When Ta substituting for W at the (211) twin boundary in C11b WSi2 (substituting on the most open W site, one solute atom per 0.85 nm²) is calculated with r²SCAN (remark: not checked against measurements), the segregation energy relative to a substitutional site in bulk WSi2 (negative = favorable segregation) is -0.29 eV.